With one-shot HSE06 on r2SCAN+rVV10 orbitals and geometries, we obtain for a slab model of the monoclinic Hf₀.₅Zr₀.₅O₂ (001) surface (P21/c, free-standing, 6 cation layers) (Hf and Zr in alternate planes, 2×1 cell, bare, doped with 2 N for O and 1 O vacancy per 53 Å² cell, dopants in the outermost cation layer at the face with the lower vacuum level before doping) (remark: the same calculation in r2SCAN+rVV10 missed its lab check; the doped film is only metastable with the dopants in the middle) a segregation energy relative to the middle of the film (negative if favorable) of -0.675 eV per N.